Simulation summary

When the point defect v_{Ca} (q = 0) in SrCaMgPAs (space group Cmc2_1) (60 atoms per supercell) is calculated with r2SCAN+rVV10, the theoretical widest gap near the Fermi level is 1.528 eV and the theoretical gap between filled and empty levels is 0.000 eV.

We ran r²SCAN on the point defect Au_{Zn} (site 3 of 3) in ScZn3InO6 (space group R3m) (1 out of 9) and found that its theoretical widest gap near the Fermi level is 0.567 eV and its theoretical gap between filled and empty levels is 0.567 eV.

We ran LDA on epsilon-HFeO2 and found that its density of states within about 0.2 eV of the Fermi level is 0.977 states/eV per atom, its spin polarisation near the Fermi level is -54.30 % and its largest spin moment on one atom is 2.388 μB. Experimentally, HFeO2 (α (goethite), Pnma) has an ordered moment of 4 μB (for Fe).

We ran rev-vdW-DF2 on a neutral He interstitial in ScHf3Ir12 (space group P4/mmm) (32-atom cell) and found that its density of states within about 0.4 eV of the Fermi level is 0.746 states/eV per atom.

We ran r²SCAN on tetragonal perovskite SRO (space group I4/mcm) and found that its density of states within about 0.4 eV of the Fermi level is 0.290 states/eV per atom, its spin polarisation near the Fermi level is -77.09 % and its largest spin moment on one atom is 1.247 μB. In experiments on SrRuO3 (perovskite, Pnma), the ordered moment is 1.4 μB (for Ru, neutron diffraction).

We ran HSE06 on the point defect S_{O} (next to 2 Sn) in Ruddlesden-Popper barium orthostannate (1 out of 20) and found that its theoretical widest gap near the Fermi level is 3.908 eV and its theoretical gap between filled and empty levels is 3.908 eV.

We ran PET-OMat-S (machine-learned potential) on Sb substituting for Ge in Mg3CuAl3Ge2 (space group P31m) (1 in 6) and found that its substitution energy is 0.31 eV.

We ran HSE06 on MgBeZnTe3 (space group P3m1) and found that its theoretical band gap is 2.80 eV.

When FeCo4Pt5 (space group Pmmm) is calculated with MACE-MPA-0 (machine-learned potential), the shear modulus (Hill average) is 105.8 GPa, the Young's modulus (Hill average) is 274.9 GPa, the Poisson's ratio (Hill average) is 0.300, the longitudinal speed of sound in a polycrystal is 4.898 km/s, the transverse speed of sound in a polycrystal is 2.619 km/s and the elastic Debye temperature is 364.5 K.

When a substitutional Re impurity at the Sn site in rock-salt SnTe (1-in-16 replacement) is calculated with LDA (remark: doubtful), the net spin moment of the cell is 1.01 μB.

We ran PET-OMat-S (machine-learned potential) on PbCd4Te5 (space group Imm2) and found that its volume is 38.7 Å³/atom.

We ran HSE06 on the Na5HCl4 (11-20) surface (space group R-3m) (5.8 Å thick film) and found that its surface energy is 0.34 J/m2.

We ran PET-OMat-S (machine-learned potential) on the point defect Ir_{In} in InGaS3 (space group P6_1) (1 out of 6) and found that its substitution energy is 1.92 eV.

We ran r²SCAN on NbPt6In (space group P4/mmm) and found that its lattice constant a is 3.995 Å and its lattice constant c is 7.987 Å.

When Ru substituting for In in chalcopyrite CuInSe2 (space group I-42d) (1 in 8) is calculated with HSE12s, the net spin moment of the cell is 1 μB and the largest spin moment on one atom is 1.056 μB.

When ZnTe (space group Pmmn) is calculated with HSE06, the theoretical smallest direct gap is 2.140 eV. In experiments on ZnTe (zincblende, F-43m), the band gap is 2.28 eV (300 K).

When K2MnCl6 (space group Fm-3m) is calculated with HSE06, the theoretical widest gap near the Fermi level is 1.872 eV, the theoretical gap between filled and empty levels is 1.872 eV and the largest spin moment on one atom is 3.279 μB.

We ran HSEsol on the ordered Cs0.5Rb0.5SbS2 (100) surface (space group C2) (15.8 Å thick film) and found that its electron affinity is 2.21 eV.

When Ga4Al3P3As4 (space group Imm2) is calculated with r²SCAN, the lattice constant a is 3.947 Å, the lattice constant b is 3.948 Å and the lattice constant c is 39.02 Å.

When Tl2CdTiO4 (space group I-4) is calculated with MACE-MPA-0 (machine-learned potential), the volume is 19.6 Å³/atom.

We ran PBEsol on the AgTeI (110) surface (space group C2/m) (11.7 Å thick film) and found that its surface energy is 0.32 J/m2.

We ran PBEsol+DMFT on the ZrNiCuSi2 (100) surface (space group I-4m2) (5.6 Å thick film) and found that its largest lasting moment of a d shell in the paramagnet is 0.083 μB, its largest instantaneous moment of a d shell is 0.972 μB and its mass enhancement of the quasiparticles is 1.068.

When the point defect v_{Se} (q = 0) in MgAg2TiSe4 (space group I-4) (32-atom cell, chemical potentials of the pure elements) is calculated with r2SCAN+rVV10, the defect formation energy is 2.99 eV.

When a neutral Co vacancy in Ti5Co3 (space group P63/mcm) (32-atom cell, Ti-rich) is calculated with r²SCAN, the defect formation energy is 1.06 eV.

We ran PBEsol on the Hf2MnRh (110) surface (space group P4/mmm) (6.7 Å thick film) and found that its mean distance to the nearest neighbour is 2.683 Å, its distance between the film's outermost nuclei is 4.549 Å and its shortest distance between two atoms is 2.623 Å.

We ran r²SCAN on the point defect v_{Pb} (q = 0) (site 2 of 2) in ordered Pb2CdSe2.5Te0.5 (space group P-3m1) (36-atom cell, chemical potentials of the pure elements) and found that its defect formation energy is 2.18 eV.

When ScTi2Ga4 (space group I4/mmm) is calculated with HISS, the theoretical band gap is 0.00 eV.

When ordered NaBr0.25Cl0.75 (space group Pm-3m) is calculated with rev-vdW-DF2, the energy of mixing from NaCl and NaBr in the Fm-3m structure is 9.955 meV/atom.

We ran HSE06 on the point defect Sb_{As} (site 1 of 2) in Ga3NPAs (space group Cm) (1 out of 6) (remark: doubtful: it includes the strain energy of another functional's geometry) and found that its substitution energy is 1.12 eV.

When the point defect Si_{P} in NaHgPO4 (space group Cmcm) (1 out of 4) is calculated with r²SCAN, the substitution energy is 1.59 eV.

We ran PBEsol on the point defect v_{H} (q = 0) in portlandite (CaH2O2) (70-atom cell, chemical potentials of the pure elements) and found that its defect formation energy is 3.27 eV.

We ran r²SCAN on the point defect v_{O} (q = 0) (site 4 of 4) in BaSr2Ti3O9 (space group P4/mmm) (30-atom cell, chemical potentials of the pure elements) (remark: doubtful: the cell's symmetry or starting geometry may have kept it from a lower structure) and found that its defect formation energy is 5.84 eV.